Simulation summary

[r2SCAN+rVV10] bare (100)-oriented silicon surface with asymmetric dimers in a primitive (2×2) pattern, surface Si atom (bonded to 3 Si, and to Si of the adsorbate; 0.4 Å below the adsorbate-free surface's top heavy atom) beside reacted SiH2I2 (split into H2ISi (on Si) and I (on Si)), at a coverage of 0.85/nm² (remark: other products may be lower): shortest bond length Si-Si = 2.35 Å, longest bond length Si-Si = 2.41 Å, bond length Si-Si (to the adsorbate) = 2.34 Å
[r2SCAN + T-matrix and Boltzmann transport] alpha-Al2O3 [R-3c], Pt on Al's site, charge +1, no free-carrier scattering, 1e20 defects/cm³, averaged over directions (remark: this method missed its lab check on dopants that give free carriers; the defect's scattering is probably a little low): lattice thermal conductivity at 200 K = 38.6 W/(m K), lattice thermal conductivity at 400 K = 19.8 W/(m K), lattice thermal conductivity at 600 K = 13.9 W/(m K)
[ωB97M-V//PBE0-D3(BJ)] gas-phase reaction Al(EtCp)I2 → AlHI2 + cyclo[C(CHCH3)CHCHCHCH] (remark: this method missed its lab check on main-group barriers; the saddle lies below the separated products; a bond opens before this saddle, over an unknown barrier): activation enthalpy at 298 K (one step) = 196.3 kJ/mol
[PBEsol] Lu3NiGa5 [P-62m, No. 189], r²SCAN geometry: product ρλ of resistivity and mean free path (constant mean free path, along a) = 26.8 ×10⁻¹⁶ Ω m², product ρλ of resistivity and mean free path (constant mean free path, along c) = 24.7 ×10⁻¹⁶ Ω m², product ρλ of resistivity and mean free path (constant mean free path, from the conductivity's mean over directions) = 26.0 ×10⁻¹⁶ Ω m²
[HSE06 ΔSCF on r2SCAN+rVV10 geometries] a-InGaZnO4 with OH coverage of 6.9 nm⁻², surface Ga atom (bonded to 4 O, and to O of the adsorbate; 2.7 Å below the adsorbate-free surface's top heavy atom) beside the adsorbed product of the step O-MoO2Cl* + H2O → O-MoO2(OH)* + HCl (earlier: MoO2Cl2 binds at O-H and loses Cl as HCl), at a coverage of 0.86/nm² (remark: its lab check passed, but had no case like this; one small patch, and a learned potential made the glass; the surface is metastable, as it has a lower form; its calibration, in a metal, may not carry over; the product may have lower forms): core-level Ga 2p3/2 binding energy (from the vacuum level of the adsorbate-free surface, calibrated to one measured line) = 1122.28 eV
[PBE0-D3(BJ) on r2SCAN+rVV10 geometries] Si-rich a-SiN:H with 13 at.% H (Si52N56H16 model), reaction Si-N + H2 → Si-H + H-N of one molecule with one Si-N bond, attack at the Si of one SiN4 unit, 1.71 Å bond taken as typical, leaving N shared by 3 Si at 105° and 117° to this bond (remark: not checked against measurements; the glass is a bond-switching model): energy of the molecule beside the bond before it reacts (relative to the free gas and the empty glass) = -0.12 eV
[scalar-relativistic Hartree-Fock] pair of neutral K and Re atoms in vacuum, different orbitals for different spins, lowest state found (remark: unlike r2SCAN's): net number of unpaired spins (2.8 Å apart) = 6
[ωB97M-V without VV10//ωB97X-D3(BJ)] gaseous TaO2(OH), name: hydroxodioxotantalum: dipole moment = 5.54 D
[r2SCAN on r2SCAN+rVV10 geometries] clean (110)-oriented GaAs surface, C atom (bonded to 2 O and C) of intact adsorbed acetic acid, at a coverage of 0.74/nm²: Bader charge of C (ground state) = 1.58 e
[r2SCAN molecular dynamics] m-HfO2(-111) fluorinated to 18.3 F atoms/nm², one impact of a neutral 50 eV Ar atom, incident along the normal, aimed at a point 0.1 Å from the middle of the widest gap between the top atoms, on a line that passes 1.73 Å from F 1.0 Å above the top and 1.85 Å from F 0.3 Å above the top, slab at 0 K, depths below the host's highest atom, negative above it (remark: one trajectory, not a mean): depth of the projectile (at 0.8 fs) = -3.90 Å, depth of the projectile (at 5 fs) = -3.25 Å, depth of the projectile (at 9.2 fs) = -2.60 Å, depth of the projectile (at 13.4 fs) = -1.95 Å, depth of the projectile (at 17.8 fs) = -1.31 Å, depth of the projectile (at 23.1 fs) = -0.80 Å
[HSE06-D3(BJ)//r2SCAN+rVV10] otherwise clean Si(001)-(2×1) with all first-layer atoms being Ge, reaction Si2H5* → SiH2* + SiH3* (decomposition of an adsorbed fragment; the group's SiH3 moves to a surface Ge atom that is three or more bonds from its site, and its Si atom bonds to a surface Ge atom that is two bonds from its site) at the two atoms of one dimer (Ge-Si2H5 and Ge-H), 2.36 nm² simulation cell (remark: r2SCAN+rVV10 missed its lab check on barriers; a lower path may exist; a state with two lone dangling bonds may have a lower, spin-polarized form): activation barrier = 2.38 eV, reverse barrier = 2.16 eV
[HSE06-D3(BJ)//r2SCAN+rVV10] α-cristobalite SiO2(101) with 4.9 single silanols per nm², reaction O-AlMe2* + NH2 → O-AlMe(CH2)* + NH3 (hydrogen abstraction by a radical; following O-H* + AlMe3 → O-AlMe2* + CH4; the grafted Al is bonded to one O and one OH of the surface), 1.63 nm² cell: lowest unoccupied level of the slab (after the step, with any gaseous product gone, relative to vacuum) = -2.92 eV
[r2SCAN+rVV10] hydrogenated amorphous silicon nitride (SiN:H) with 20% H (modelled as Si44N62H26), one triplet O2 molecule, at one cell's bottleneck, in a ring of 7 Si and 7 N atoms, centred 1.27 Å from the nearest atom of the undisturbed glass, closest contact O to H 1.76 Å, at the transition state (remark: the glass is a bond-switching model; the search can miss sites where the gas takes an electron or reacts; for the intact gas, which may also react with the glass; the gas is partly an ion, which semilocal DFT favours; some of the gas's spin passes to the glass): Bader charge of the molecule = -0.42 e, share of the free molecule's spin that stays on it = 0.77, bond length in the molecule = 1.281 Å, largest displacement of an atom of the glass = 0.90 Å, strain energy of the glass = 1.51 eV
[transition-state theory on optB88-vdW//r2SCAN+rVV10] clean tungsten (110) surface, reaction MoOCl4 → MoOCl3* + Cl* at a full inhibitor layer of acetic acid (bound by AcOH → C2H3O2* + ½ H2; 7.4 per nm²), 1.48 nm² surface unit cell, gas-phase pressure of 10 Pa (remark: not checked against measurements; each molecule is taken to wait as the bound ion; from a constrained structure, not a true saddle; the adsorbed precursor is ionized, so this holds only at about one per cell; the inhibitors move aside, over an unknown barrier; the top may be a constrained point on the way into the layer; with estimated vibrations): Arrhenius activation energy of the reaction from the adsorbed state (400 °C) = 2.76 eV, log10 of the rate constant of the reaction from the adsorbed state in s⁻¹ (400 °C) = -8.8, log10 of the forward rate per site in s⁻¹, ignoring the reverse reaction (400 °C) = -8.8
[RPBE] Σ73 (11 5 0)[001] symmetric tilt grain boundary in bcc Mo (remark: the same calculation in r2SCAN missed its lab check): grain boundary energy = 2.061 J/m²
[ωB97M-V//r2SCAN+rVV10] octafluorocyclobutane adsorbed on a free monolayer of MoS2, with one top S in 16 missing, undissociated, 0.72 molecules/nm² (remark: not checked against measurements): adsorption energy (negative if bound) = -0.43 eV